{"formula": "cyclo[C(CH2CH3)CH(O)CHCHCHCH] adsorbed on Ru(10-15)", "xc": "rev-vdW-DF2", "shortest bond from adsorbate C to surface Ru [Å]": 2.15, "shortest bond from adsorbate O to surface Ru [Å]": 2.12, "longest C-C bond length within the adsorbate [Å]": 1.52, "C-O bond length within the adsorbate [Å]": 1.45}